Simulation summary

r2SCAN+U predicts that dititanium trioxide (Pbca, #61) has a lowest zone-centre optical mode frequency of 77 cm^-1. r2SCAN+U gives BiRuO4 (P2_1/c, #14) a lowest zone-centre optical mode frequency of 52 cm^-1. r2SCAN+D4 gives BiAsO3 (P21/c) a lowest zone-centre optical mode frequency of 38 cm^-1, a highest Γ-point phonon frequency including LO–TO splitting of 754 cm^-1 and a smallest principal static dielectric constant of 10.59. DFT-r2SCAN gives Ti2Ta3V3O16 (P-1) a lowest zone-centre optical mode frequency of -137 cm^-1. r2SCAN+rVV10 gives ZnIn6SiAs2Se9 (P3m1, #156) a lowest zone-centre optical mode frequency of 21 cm^-1, a highest Γ-point phonon frequency including LO–TO splitting of 438 cm^-1 and a maximum principal static relative permittivity of 9.7. r2SCAN+rVV10 predicts that BaCdGeS4 (Fdd2, #43) has a lowest zone-centre optical mode frequency of 40 cm^-1, a highest Γ-point phonon frequency including LO–TO splitting of 424 cm^-1 and an average frequency of the IR-active modes of 139 cm^-1. r2SCAN+rVV10 gives SrThP2 (I4_1/amd, #141) a lowest zone-centre optical mode frequency of 76 cm^-1, a highest Γ-point phonon frequency including LO–TO splitting of 306 cm^-1 and an average frequency of the IR-active modes of 146 cm^-1. r2SCAN+U gives TlFeF4 (P2_1/m, #11) a lowest zone-centre optical mode frequency of 38 cm^-1. r2SCAN+U gives NiHfO3 (R-3, #148) a lowest zone-centre optical mode frequency of 128 cm^-1. r2SCAN+rVV10 predicts that Hg8Mo3O13 (P-1) has a lowest zone-centre optical mode frequency of 15 cm^-1 and a highest Γ-point phonon frequency including LO–TO splitting of 897 cm^-1. DFT-PBEsol gives Ti3N5 (P4/mmm, #123) a lowest zone-centre optical mode frequency of 155 cm^-1, a highest zone-centre vibrational wavenumber excluding the longitudinal-optical (LO) shift of 2064 cm^-1 and an RMS phonon frequency of 564 cm^-1. r2SCAN+rVV10 predicts that Na2SnGeBr6 (R3) has a lowest zone-centre optical mode frequency of 27 cm^-1, a highest Γ-point phonon frequency including LO–TO splitting of 213 cm^-1 and an average frequency of the IR-active modes of 77 cm^-1. r2SCAN+U predicts that MnTe2O5 (Pbcn, #60) has a lowest zone-centre optical mode frequency of 30 cm^-1. r2SCAN+U predicts that LiNbO3-type FeScO3 (R3c) has a lowest zone-centre optical mode frequency of 187 cm^-1. r2SCAN+U predicts that TiVO4 (I4_1md, #109) has a lowest zone-centre optical mode frequency of -38 cm^-1. r2SCAN+rVV10 predicts that SrAgP (P6_3/mmc, #194) has a lowest zone-centre optical mode frequency of 80 cm^-1, a highest Γ-point phonon frequency including LO–TO splitting of 282 cm^-1 and an average frequency of the IR-active modes of 136 cm^-1. r2SCAN+rVV10 predicts that ordered NaSn0.5Ge0.5I1.5Br1.5 (R3, #146) has a lowest zone-centre optical mode frequency of 26 cm^-1, a highest Γ-point phonon frequency including LO–TO splitting of 196 cm^-1 and an average frequency of the IR-active modes of 76 cm^-1. DFT-r2SCAN predicts that Ba2TaO4 (I4/mmm, #139) has a lowest zone-centre optical mode frequency of 93 cm^-1 and a highest zone-centre vibrational wavenumber excluding the longitudinal-optical (LO) shift of 543 cm^-1. r2SCAN+U gives FeTi2NbO8 (C2/m) a lowest zone-centre optical mode frequency of -94 cm^-1. r2SCAN+rVV10 gives Ag2HgSiTe2Se2 (C2, #5) a lowest zone-centre optical mode frequency of 20 cm^-1, a highest Γ-point phonon frequency including LO–TO splitting of 424 cm^-1 and an average frequency of the IR-active modes of 34 cm^-1. r2SCAN+U gives Mn4Ti3Ge2O18 (C2/m) a lowest zone-centre optical mode frequency of 141 cm^-1. r2SCAN+U predicts that Cr4Ti5GeO18 (P1, #1) has a lowest zone-centre optical mode frequency of 129 cm^-1. r2SCAN+U predicts that ordered Ba0.25Sr0.75MnO3 (R-3m, #166) has a lowest zone-centre optical mode frequency of 77 cm^-1. r2SCAN+U gives TiV2O6 (Amm2, #38) a lowest zone-centre optical mode frequency of 87 cm^-1. DFT-r2SCAN gives gadolinium metaborate (P-1, #2) a lowest zone-centre optical mode frequency of 68 cm^-1. r2SCAN+rVV10 gives InGeSiP (Pmc21) a lowest zone-centre optical mode frequency of 56 cm^-1, a highest Γ-point phonon frequency including LO–TO splitting of 479 cm^-1 and a polar coupling factor 1/ε(∞) − 1/ε(0) of 0.0096. r2SCAN+U gives TaVO4 (I41md) a lowest zone-centre optical mode frequency of 110 cm^-1. r2SCAN+U gives CaFeSbO5 (C2/c, #15) a lowest zone-centre optical mode frequency of 48 cm^-1. DFT-r2SCAN gives FeTi6SbO16 (C2/m) a lowest zone-centre optical mode frequency of -55 cm^-1. r2SCAN+U predicts that BiFe2SbO6 (R3) has a lowest zone-centre optical mode frequency of 68 cm^-1. r2SCAN+rVV10 gives InSi2P (Pmn2_1, #31) a lowest zone-centre optical mode frequency of 61 cm^-1, a highest Γ-point phonon frequency including LO–TO splitting of 498 cm^-1 and a polar coupling factor 1/ε(∞) − 1/ε(0) of 0.0106. r2SCAN+rVV10 gives Sn7Te3S10Cl8 (P1) a lowest zone-centre optical mode frequency of 8 cm^-1 and a highest Γ-point phonon frequency including LO–TO splitting of 405 cm^-1.